| compound | space group | functional | remark | energy of mixing from Sr2LaFe3O9 and Sr2LaRu3O9 in the P-3m1 structure [meV/atom] |
|---|---|---|---|---|
| Sr2LaFe2RuO9 | P-3m1 | vdW-DF-C09 | doubtful: it includes the strain energy of another functional's geometry | -2.702 |
| trigonal Sr2LaFeRu2O9 | P-3m1, #164 | MACE-MPA-0 (machine-learned potential) | doubtful: the cell and its end members may not have kept one structure | -58.47 |